Calculated properties

Within vdW-DF3-opt1, Cd4Hg2MgZnTe8 (space group P1) is found to have a formation enthalpy of -0.35 eV atom⁻¹.

Within r2SCAN, neutral S on the Te site (S<sub>Te</sub>) in MoSTe (space group P-6m2) (54-atom supercell, elemental reference states) (remark: doubtful: it includes the strain energy of another functional's geometry) is found to have a formation energy E<sub>f</sub> of -1.48 eV.

Within LDA, the (11-20) surface of HgBiAs (space group P3m1) (6.1 Å film) is found to have a VBM depth below vacuum of 4.59 eV.

Within HISS, a (110) film of PdSn (film thickness ~10 Å) is found to have a calculated E<sub>g</sub> of 0.00 eV.

SnZnHg<sub>2</sub>S<sub>4</sub> (space group P-42m) was studied in HSE06, where its electron band mass equals 0.40 m_0.

A neutral vacancy on the Ge sublattice (V<sub>Ge</sub>) in Co<sub>3</sub>Ga<sub>2</sub>Ge (space group Cmmm) (24-atom simulation cell) was studied in HISS (remark: doubtful), where its total magnetic moment per cell equals 15.56 μ_B.

Zn substituting for In in PtInF6 (space group C2/m) (1 in 4) was studied in MACE-MPA-0 (machine-learned potential) (remark: doubtful: it includes the strain energy of another functional's geometry), where its ΔE<sub>sub</sub> equals 0.81 eV.

MgZrRhIn (110) (space group F-43m) (film 9.3 angstroms in thickness) was studied in HSE06, where its work function Φ equals 3.78 eV.

Within MACE-MPA-0 (machine-learned potential), ordered Sr<sub>2</sub>NiPt<sub>3</sub>Si<sub>1.5</sub>Ge<sub>2.5</sub> (space group Fmm2) is found to have a bulk elastic modulus of 93 GPa.

Within r2SCAN+D3(BJ)-ATM, Ti<sub>10</sub>Si<sub>7</sub> (space group P-31m) is found to have a DOS near E<sub>F</sub> (about ±0.4 eV) of 0.663 states/eV per atom.

Within LDA, L21 MnCo<sub>2</sub>Al is found to have a calculated E<sub>g</sub> of 0.00 eV.

CoPt<sub>4</sub>Pd (110) (space group P4/mmm) (film 3.8 angstroms in thickness) was studied in PBEsol, where its work function Φ equals 5.60 eV.

A neutral Rb self-interstitial (Rb<sub>i</sub>) in Rb<sub>4</sub>CuSi<sub>2</sub>O<sub>7</sub> (space group P-1) (28-atom simulation cell) was studied in WC, where its total magnetic moment per cell equals 1 μ_B and its largest on-site spin moment equals 0.491 μ_B.

A sheet of InGeS<sub>3</sub> was studied in PBEsol, where its VBM depth below vacuum equals 6.33 eV.

Within HSE06, Ga<sub>2</sub>AlP<sub>2</sub>Sb (space group Cm) is found to have a cell length a of 13.31 Å, a unit-cell parameter b of 4.019 Å, a c-axis lattice parameter of 5.677 Å, a mass per unit volume of 4.228 g/cm3, a ⟨d<sub>NN</sub>⟩ of 2.408 Å and an angle between the a and c axes of the conventional cell of 115.1 degrees.

Within r2SCAN, a neutral vacancy on the Co sublattice (V<sub>Co</sub>) in heterogenite (HCoO<sub>2</sub>) (space group R-3m) (64-atom simulation cell) (remark: doubtful: the cell's symmetry or starting geometry may have kept it from a lower structure) is found to have a mean radial shift ⟨Δr⟩ of the defect's first neighbours (negative if inward) of 0.129 Å and a maximum change in position of a host atom of 0.180 Å.

NbSe (space group P-6m2) was studied in MS-PBEl, where its volume equals 17.6 Å³ per atom.

Within r2SCAN+D3(BJ), a sheet of Pd<sub>2</sub>GeO<sub>6</sub> (space group C2/m) (3-layer-thick film) is found to have a VBM depth below vacuum of 8.20 eV.

A neutral vacancy on the Cd sublattice (V<sub>Cd</sub>) (site 4 of 4) in MgCd<sub>2</sub>Te<sub>3</sub> (space group P3m1) (36-atom supercell, elemental reference states) was studied in PBEsol, where its formation energy E<sub>f</sub> equals 2.64 eV.

Within r2SCAN, a N dopant on an O site (N<sub>O</sub>) (site 2 of 3) in Sr<sub>3</sub>Cu<sub>2</sub>O<sub>5</sub> (space group Immm) (substituted fraction x = 1/25) is found to have a cell length a of 3.500 Å, a unit-cell parameter b of 3.928 Å, a c-axis lattice parameter of 20.34 Å, an avg. dopant–NN distance of 1.872 Å and a change in cell volume per atom of 0.288 %.

A sheet of NbCr<sub>2</sub>Se<sub>6</sub> (space group C2/m) (2-layer-thick film) was studied in rVV10, where its work function Φ equals 5.56 eV.

A neutral Be vacancy in BeAl2Te4 (space group I-4) (35-atom cell) was studied in r2SCAN, where its mean radial shift ⟨Δr⟩ of the defect's first neighbours (negative if inward) equals 0.002 Å and its maximum change in position of a host atom equals 0.082 Å.

Within HISS, the (001) surface of Ca3Zn2Si4 (space group C2/m) (16.2 Å film) is found to have a calculated E<sub>g</sub> of 0.00 eV.

Within HSE06, a neutral vacancy on the Hg sublattice (V<sub>Hg</sub>) in CdHg<sub>2</sub>S<sub>3</sub> (space group I-4m2) (30-atom simulation cell) (remark: doubtful: the moment doesn't fit the electron count, so bands are partly filled on this k-mesh) is found to have a calculated largest energy gap near the Fermi level of 0.973 eV, a calculated HOMO-LUMO gap of 0.000 eV, a total magnetic moment per cell of 1.25 μ_B and a largest on-site spin moment of 0.148 μ_B.

YAgS<sub>2</sub> (space group P-42<sub>1</sub>m) was studied in SevenNet-0 (machine-learned potential), where its single-crystal elastic constant C44 equals 23.89 GPa, its ν (Hill average) equals 0.320, its polycrystalline P-wave velocity equals 4.426 km s⁻¹, its shear sound speed (polycrystalline) equals 2.278 km s⁻¹ and its Debye temperature from elastic constants equals 269.7 K.

LiBa4Bi3O12 (space group Im-3m) was studied in r2SCAN, where its formation enthalpy equals -2.04 eV atom⁻¹.

Within BEEF-vdW, RuOs<sub>2</sub>Pd<sub>4</sub> (space group C2/m) is found to have a formation enthalpy of 0.19 eV atom⁻¹.

A neutral O interstitial in BaSrAl4O8 (space group Imm2) (28-atom cell, from the pure elements) was studied in r2SCAN, where its formation energy E<sub>f</sub> equals 1.27 eV.

Within MACE-MPA-0 (machine-learned potential), Ti<sub>2</sub>VMoC<sub>4</sub> (space group R3m) is found to have a single-crystal elastic constant C44 of 227.7 GPa, a ν (Hill average) of 0.235, a polycrystalline P-wave velocity of 9.643 km s⁻¹, a shear sound speed (polycrystalline) of 5.674 km s⁻¹ and a Debye temperature from elastic constants of 870.9 K.

Neutral Sn on the Te site (Sn<sub>Te</sub>) (site 4 of 5) in Zr<sub>4</sub>SnSe<sub>5</sub>Te<sub>5</sub> (space group P3m1) (45-atom simulation cell) was studied in HSE06+D3(BJ), where its DOS near E<sub>F</sub> (about ±0.4 eV) equals 0.215 states/eV per atom.

Pd substituting for Pt in PtAg3 (space group P-6m2) (1 in 9) was studied in HSE06 (remark: doubtful: it includes the strain energy of another functional's geometry), where its ΔE<sub>sub</sub> equals -0.04 eV.

Within r2SCAN, Rb substituting for K in KNa2CrO4 (space group I-42m) (1 in 4) is found to have a cell length a of 5.751 Å, a c-axis lattice parameter of 7.224 Å, a mean dopant–neighbour distance over the 8 closest atoms of 2.980 Å and a change in cell volume per atom of 1.473 %.